Simulation summary

clean a-HfO2 surface, MoO2Cl2 adsorbed on a full inhibitor layer of aniline (bound by aniline → C6H6N* + H*; 1.7 per nm²), 1.19 nm² slab cell, gas phase at 10 Pa
functional: transition-state theory on optB88-vdW//r2SCAN+rVV10
remark: not checked against measurements; one patch of a glass that a learned potential made; with estimated vibrations
base-10 logarithm of the equilibrium fractional coverage of the intact adsorbate at 400 °C, without reactions: -2.6